[r²SCAN+rVV10] H-terminated Si(110) (apart from the reaction site), band of the scissor of SbH2 bonded to Si (one mode per cell) at the reacting site after the step SbH3(g) → SbH2* + H* (at two bonded surface atoms (bare Si and bare Si)), cell area 1.3 nm² (remark: not checked against measurements; this method's intensities are noisy on Si and Ge, and weak ones by twofold or more; the product may have lower forms): IR band intensity per simulation cell (electric field along the surface normal) = 4.4 km/mol
[HSE06-D3(BJ)//r²SCAN+rVV10] non-crystalline SiO₂ with 4.1 surface OH groups per square nanometer, inhibitor layer of isopropanol (bound by iPrOH → C3H7O* + H*, opening a bond of the surface), 1.45 nm² supercell (remark: r2SCAN+rVV10 missed its lab check on layers' densities and losses; one more molecule would fit; one patch of a glass that a learned potential made; sensitive to the site; the slab has a lower form; this layer may not form): saturation packing density, limited by available sites or by a loss of over 0.7 eV in energy gain relative to the first molecule = 1.4 molecules per nm²